First-principles data

wurtzite ZnO [P63mc], Cu on Zn's site next to interstitial H, charge +1, spin 1/2, about Cs symmetry, nucleus: Zn with 4 O at 1.97 to 2.02 Å, 3.56 Å from the atom with the most spin by HSE06 (remark: the isotropic part lacks core polarization) → ⁶⁷Zn A-tensor principal value closest to zero -0.21 MHz, zinc-67 hyperfine interaction along the principal axis of intermediate coupling strength 0.31 MHz, zinc-67 hyperfine interaction along the principal axis of strongest coupling 2.04 MHz
InGaZnO4 [P2/m], Zn on Ga's site, Ga and Zn ordered in rows, charge 0, spin 1/2, about Cs symmetry, nucleus: Zn with 4 O at 1.94 to 1.98 Å, part of the defect, 2.52 Å from the atom with the most spin by HSE06 (remark: the isotropic part lacks core polarization) → ⁶⁷Zn A-tensor principal value closest to zero -15.8 MHz, zinc-67 hyperfine interaction along the principal axis of intermediate coupling strength -22.3 MHz, zinc-67 hyperfine interaction along the principal axis of strongest coupling -22.8 MHz